Simulation summary

At the PBEsol ΔSCF on r2SCAN geometries level, a Sc atom occupying a Si lattice site adjacent to a P atom occupying a C lattice site in 4H-SiC (space group P63mc, #186) (4H polytype, charge 0, on the C site with 4 Si at 1.89 Å and the Si site with 4 C at 1.88 to 1.89 Å, atom: C with 3 Si at 1.82 to 1.84 Å and 1 Sc at 2.08 Å, 2.1 Å from the defect) (remark: such values missed their lab check) shows a C 1s BE shift referenced to the same crystallographic site in the pristine host of -1.03 eV and a C 1s core-level shift with respect to the site-averaged pristine bulk value of -1.05 eV.
At the RPBE on r2SCAN geometries level, a Nb atom occupying a Ru lattice site in TiRu (space group Pm-3m, #221) (remark: not checked against measurements) shows a heat of solution of niobium (references: bulk Nb and bulk Ru) of 1.59 eV.
At the RPBE level, substitutional W in bcc Fe shows a site-projected magnetic moment at the solute, μ_solute of -0.6 μB and a defect-induced magnetic moment change ΔM of -2.7 μB.
According to DFT-PBEsol, the [1-10] step on the (110) surface of Rh (space group Fm-3m, #225) (vicinal (7 7 -1), 13.2 Å terraces, step height 1 ML, no reconstruction, Rh site with CN = 9 for r_cut = 3.20 Å) has an outward relaxation perpendicular to the vicinal surface relative to the bulk-terminated position of -0.05 Å, a mean bond-length relaxation (d − d_bulk)/d_bulk of -1.2 % and a mean energy of the filled d states (E_F set to zero) of -2.67 eV.
At the DFT-r2SCAN level, an O atom (bonded to 3 In; to 4 In without the defect; 2.35 Å from the defect) at an O vacancy (charge +2; the missing O was bonded to 3 In and 1 Zn; nearest metals In at 2.3 Å, In at 2.5 Å, In at 2.6 Å, In at 2.8 Å and Zn at 2.9 Å) in indium zinc oxide (amorphous, 2 In per 1 Zn) (remark: such values missed their lab check; a learned potential made the glass; includes a lasting rearrangement of the glass) shows a ¹⁷O quadrupole coupling constant (C_Q) of 6.60 MHz and a η (EFG) of 0.43.
According to r2SCAN ΔSCF on r2SCAN+rVV10 geometries, an I atom (in I3Si; bonded to Si, and to Hf of the surface) of reacted SiI4 (split into I3Si (on Hf and O) and I (on Hf)) on hydroxylated m-HfO2(-111) with terminal and bridging OH coverages of 2.3 and 2.3 nm⁻² (at a coverage of 0.76/nm²) (remark: its lab check passed, but had no case like this; other products may be lower) has a binding energy E_b of the iodine 3d5/2 level with respect to the vacuum level of the surface without adsorbates (calibrated to one measured line) of 625.67 eV.
According to DFT-r2SCAN, interstitial Pt diffusion in TiB2 (space group P6/mmm, #191) (remark: not checked against measurements) has an activation energy for migration within the (001) plane of 2.35 eV, an activation energy for migration in three dimensions of 3.27 eV, an E_int − E_min, with E_int for the true interstitial and E_min for the lowest-energy form, on a host site of 1.88 eV and an interstitial migration energy E_m along a path that never takes a substitutional site of 0.48 eV.
According to DFT-r2SCAN, an In atom (with a share of the trapped electrons; neighbours O at 2.12, 2.22, 2.27 and 2.33 Å; nearest metal In at 2.86 Å; 1.78 Å from the defect) at an O vacancy holding one H (charge -1; as H on metal; the missing O was bonded to 2 In and 1 Zn; nearest metals In at 1.8 Å, In at 1.9 Å, Zn at 2.2 Å, Ga at 3.3 Å and Zn at 3.5 Å) in amorphous InGaZnO4 cooled from the melt at 3 K/ps (remark: a learned potential made the glass; it may ionize in a larger cell; metals trap two of the electrons, and in HSE06 such forms are almost never as stable as charge +1) has an increase in s-electron count within the atomic sphere relative to the same atom without the defect of 0.13.
According to r2SCAN on HSE06 geometries, substitutional Na in cubic diamond (C) (charge -2, spin 1/2, about C3v symmetry, nucleus: C with 4 C at 1.54 to 1.56 Å, 3.83 Å from the atom with the most spin, mean of 3 alike) has a spin density integrated over the atom's Voronoi cell of 0.003 electrons.
According to HSE06 ΔSCF on r2SCAN geometries, Hf on Al's site next to a vacancy of O in rhombohedral LaAlO3 (space group R-3c) (charge +1, atom: Al with 5 O at 1.90 to 1.91 Å, 1.9 Å from the defect) (remark: such values missed their lab check, which had only other elements) has an Al 2p core-level shift relative to the perfect crystal of -0.23 eV.
According to r2SCAN+rVV10, a free-standing (001) film of 6 cation layers cut from monoclinic (P21/c) Hf0.5Zr0.5O2 (Hf and Zr in alternate planes, with 4 H2O taken up on each face per 27 Å² cell) (remark: not checked against measurements; some molecules are loosely bound and turn easily; sensitive to the arrangement of H) has a (d_2,3 − d_bulk)/d_bulk for cation planes numbered from the face with higher E_vac of 0.0 %, a (d_3,4 − d_bulk)/d_bulk for cation planes numbered from the face with higher E_vac of 0.1 %, a (d_4,5 − d_bulk)/d_bulk for cation planes numbered from the face with higher E_vac of 0.0 % and a (d_5,6 − d_bulk)/d_bulk for cation planes numbered from the face with higher E_vac of 0.7 %.
At the r2SCAN+rVV10 on r2SCAN geometries level, K_i in amorphous ZnSnO3 (total charge +1, sample mean over the set of cells) (remark: not checked against measurements; a learned potential made the glass) shows a barrier to diffuse 10 Å from its lowest-energy site of 2.59 eV.
According to HSE06 on r2SCAN geometries, an O atom (bonded to 3 In at 2.06 to 2.13 Å) in amorphous In-Ga-Zn oxide (In:Ga:Zn = 3:2:1) (defect-free, quenched sample 6) (remark: such values missed their lab check; a learned potential made the glass) has a ¹⁷O quadrupole coupling constant (C_Q) of 5.75 MHz.
At the LAK on r2SCAN geometries level, an In atom (with a share of the trapped electrons; neighbours O at 2.13, 2.17 and 2.35 Å; nearest metal Zn at 2.64 Å; 2.64 Å from the defect) at interstitial H (charge -1; as a hydroxyl; nearest metals Zn at 2.2 Å, Zn at 2.3 Å, Zn at 2.4 Å, Zn at 2.4 Å and Zn at 2.5 Å) in indium zinc oxide (amorphous, 1 In per 5 Zn) (remark: such values missed their lab check, which had only other elements; a learned potential made the glass; metals trap two of the electrons, and in HSE06 such forms are almost never as stable as charge +1; includes a lasting rearrangement of the glass) shows an indium-115 quadrupolar coupling C_Q of -416 MHz and a η (EFG) of 0.21.
According to PBEsol + Kubo-Greenwood, randomly placed Sb atoms on W sites in W (space group Im-3m) (3.0 per 100 lattice sites, atoms at rest, averaged over directions) (remark: spin-orbit coupling, which is left out, would probably raise it) has a residual (zero-temperature) resistivity of 26.3 micro-ohm cm and a specific residual resistivity of the defects ρ_0/c of 8.8 μΩ cm per % of sites.
At the RPBE//rev-vdW-DF2 level, Hf(CH3O)(CH3) adsorbed on Hf/N-terminated HfN(100) (remark: the same calculation in rev-vdW-DF2 missed its lab check) shows an E_form using solid Hf and CH4, H2O and H2 gases as references of 0.99 eV.
At the r2SCAN on r2SCAN+rVV10 geometries level, heavily Zn-doped γ-InSe (R3m), [Zn] = 3.4×10²⁰ cm⁻³ (2% of In sites) (bulk layered host, neutral dopants in periodic supercell geometry at the site neighboring 3 Se and 1 In (bottom half of the layer in z), lattice held at undoped r2SCAN+rVV10 values, site sym. 3m, w/o SOC) (remark: the same calculation in HSE06 missed its lab check; another form is close in energy, and other methods may prefer it) shows a rigid-band optical effective mass of the undoped host along the c axis at the same hole density of 0.212 m0 and a rigid-band in-plane (⊥ c) optical effective mass of the undoped host at the same hole density of 1.41 m0.
At the RPBE on r2SCAN+rVV10 geometries level, an orthorhombic (Pca2_1) Hf0.5Zr0.5O2(001) ferroelectric capacitor with Mo(110) electrodes at zero bias (film of 8 cation layers, cation-ordered alloy, lattice-matched bcc Mo, sharp interfaces and one domain, cubic fluorite as the P = 0 reference, first metal plane of the top electrode made of Nb) (remark: not checked against measurements; such voltages were far off in lab checks, mostly with the wrong sign) shows a V_bi at D = 0 (top electron barrier minus bottom) of -0.44 V.
At the DFT-r2SCAN level, Ni3Si (space group Pm-3m, #221) (L1₂, sheared along [11-2] on (111), normal and other shear stresses relaxed) (remark: not checked against measurements; in r2SCAN an instability sets in before the peak) shows an engineering shear strain γ_m corresponding to the stress maximum of 15.8 %.
According to DFT-r2SCAN, an In atom (neighbours O at 2.04, 2.12, 2.22 and 2.24 Å; H at 1.81 Å; nearest metal In at 3.24 Å; 1.81 Å from the defect) at interstitial H (charge -1; as H on metal; nearest metals In at 1.8 Å, In at 2.2 Å, In at 2.5 Å, Ga at 3.0 Å and Ga at 3.2 Å) in indium gallium oxide (amorphous, 1 In per 1 Ga) (remark: such values missed their lab check, which had only other elements; a learned potential made the glass; usually not the lowest form at this charge) has an indium-115 quadrupolar coupling C_Q of -240 MHz and a η (EFG) of 0.41.
At the RPBE//r2SCAN+rVV10 level, the reaction O-W(NtBu)2(NMe2)* + H → O-W(NtBu)2* + HNMe2 (ligand's removal by a hydrogen atom; following O-H* + W(NtBu)2(NMe2)2 → O-W(NtBu)2(NMe2)* + HNMe2; the grafted W is bonded to one O of the surface) on hydroxylated α-cristobalite SiO2(101) (single silanols, 4.9 OH/nm²) (1.63 nm² supercell) (remark: not checked against measurements) shows a ΔE from infinitely separated reactants to infinitely separated products of -0.83 eV, a relative energy of the adsorbed product state before desorption (separated reactants = 0) of -1.32 eV and a desorption energy of the gas-phase product of 0.49 eV.
According to DFT-HSE06, a S atom occupying an As lattice site in GaAs (lowest-energy structure taken separately for each charge) has a relaxation volume of the defect with charge +1, electron chemical potential at the VBM of -2.0 Å³, a relaxation volume in charge state +1 with the Fermi level at the conduction band minimum of 16.8 Å³, a linear strain dependence of the formation energy under in-plane biaxial tension on (001), defect charge +1, Fermi level pinned at the valence band edge of 10 meV/% and a formation energy change per unit tensile strain under [110] uniaxial stress, q = +1, E_F at the valence band maximum of 5 meV/%.
At the DFT-r2SCAN level, substitutional F on the O site in amorphous Ga-Zn-O (Ga:Zn = 1:5) (O site, original bond lengths 1.81 Å (Ga), 1.86 Å (Zn), 1.92 Å (Zn)) (remark: a learned potential made the glass; not checked against measurements; one site in one model) shows a Fermi level, counted upwards from the conduction band minimum, at which the ion takes two electrons and parts into a neutral O vacancy and a distant ion (charge +1) of 0.38 eV.
According to r2SCAN+rVV10 on rev-vdW-DF2 geometries, an ordered monolayer of the phosphonic acid C8H19O3P (R-PO(OH)2 → RPO3H* + H*, R = octyl, H* on a surface anion) on ZrO2(001) (monoclinic, clean surface) (3.73 × 10¹⁴ molecules/cm², 1 per cell) (remark: not checked against measurements; the surface may rebuild to a lower form) has an energy change per molecule on reaction of the gas with the uncoated surface (negative if energy is released) of -4.18 eV.
At the DFT-r2SCAN level, interstitial Pt in MgO (space group Fm-3m) (in the lowest form on its migration path) (remark: not checked against measurements) shows a relaxation volume of the defect with charge +2, electron chemical potential at the VBM of 35.1 Å³ and a relaxation volume in charge state +2 with the Fermi level at the conduction band minimum of 54.7 Å³.
At the r2SCAN with HSE06 band edges level, a P atom occupying a Mg lattice site in ordered Mg0.125Zn0.875Se (space group F-43m, #216) (ordered alloy) (remark: such peaks were too low in GaN) shows a PL peak position for radiative hole capture by the 0 charge state of 0.83 eV.
According to PW6B95-D3(BJ)//ωB97X-D3(BJ), an intermediate of the gas-phase silylation Ni(CH2CHCH2)Cp + Si2Cl6 → Ni(SiCl3)Cp + SiCl3CH2CHCH2 (S = 0, its only reacting bonds being the original Ni–C and the newly formed Ni–Si) (remark: not checked against measurements) has an enthalpy relative to the separated reactants at 298 K of -23.1 kJ/mol.
At the rev-vdW-DF2 level, gaseous Al(C5H7O3)3 (C5H7O3 has SMILES COC(=O)C=C(C)[O-]) (from the crystalline phase in P-1 with Z_prim = 2) shows a lowest vibrational frequency in the harmonic approximation of 12 cm^-1.
According to TASK on r2SCAN geometries, ZnSe:As (F-43m, [As] = 1.4×10²¹ cm⁻³, 6.25% of the Se sublattice) (regularly spaced neutral dopants, constrained to the pristine r2SCAN cell, no SO coupling) (remark: not checked against measurements) has an E_V − E_F of 0.158 eV and an energy difference between the conduction band edge and the Fermi level (E_c − E_F) of 2.794 eV.
According to RPBE//rev-vdW-DF2, the reaction CH3CH2I* → CH2CH2I* + H* on Ir(111) precovered with 2.9 CH2CHCH2 per nm² (1.03 nm² cell) (remark: not checked against measurements; the layer rearranges into a higher form than its reference, and a lower one may exist) has a ΔE_rxn (species adsorbed separately) of 0.67 eV.
At the DFT-r2SCAN level, interstitial H adjacent to a vacant As site in CuAu-I ordered In0.5Ga0.5As (In and Ga in alternate (001) planes (the real alloy is mostly random), charge +2, C2v symmetry, local vibrational mode: the 2nd highest of 3, a bend or wag of H across its bonds to In and In) (remark: the structure may be metastable in r2SCAN) shows a change in harmonic wavenumber upon deuteration at the defect's H site of -197.3 cm^-1 and a ν(H)/ν(D) (harmonic, H → D at the defect) of 1.407.
At the rev-vdW-DF2 level, the band of the Si-Cl stretch of Cl bonded to Si (one mode per cell) at the reacting site before the step Cl* + H* → HCl(g) (at neighbouring atoms of two dimers in one row (Si-Cl and Si-H)) on otherwise clean Si0.75Ge0.25(001)-2×1 (cell area 2.4 nm²) shows a mean length of the bonds involved in the stretch of 2.114 Å.